Calculated properties

r2SCAN+rVV10 gives TlGeAs in P-3m1 an E_form of 0.02 eV per atom. r2SCAN gives CsAsP2O7 in C2 an E_form of -2.10 eV per atom. r2SCAN predicts that Rh2Ir in Immm has an E_form of -0.03 eV per atom. r2SCAN predicts that Be2GeS4 in I-4 has an E_form of -0.82 eV per atom. HSE06 gives NaMgCdAlTe4 in I-4 an E_form of -0.81 eV per atom. r2SCAN gives In2BiTe in R-3m an E_form of -0.19 eV per atom. r2SCAN+rVV10 predicts that SnGe2Te3 in Cm has an E_form of -0.12 eV per atom. r2SCAN predicts that YAgOTe in P4/nmm has an E_form of -2.04 eV per atom. r2SCAN+rVV10 predicts that 4H polytype of InSb has an E_form of -0.20 eV per atom. When InSb (cubic, F-43m) is measured, the formation enthalpy is -30.5 kJ/mol (298 K). HSE06 predicts that Cs5GeSbAs2 in Pnma has an E_form of -0.45 eV per atom. r2SCAN predicts that NaLa3O4 in I4132 (treated as non-magnetic) has an E_form of -2.91 eV per atom. r2SCAN+rVV10 gives BaMo2O6 in Fm-3m an E_form of -2.49 eV per atom.